Computed values

sX-LDA predicts that Ca2VO4 (Pbam) (spins ferromagnetic) has a total magnetic moment per atom of 0.14 μB per atom.